Computed values

formula  system  method  remark  ¹¹⁵In NMR quadrupolar coupling parameter C_Q [MHz]  quadrupolar asymmetry parameter η_Q
a-InGaZnO4 cooled at a rate of 270 × 10¹² K/s  In atom (bonded to 4 O; 3.66 Å from the defect) at an O vacancy (charge +2; the missing O was bonded to 1 In, 1 Ga and 1 Zn; nearest metals In at 1.9 Å, Zn at 2.0 Å, Ga at 2.5 Å, Ga at 3.1 Å and Ga at 3.3 Å)  DFT-r2SCAN  such values missed their lab check, which had only other elements; a learned potential made the glass  282  0.36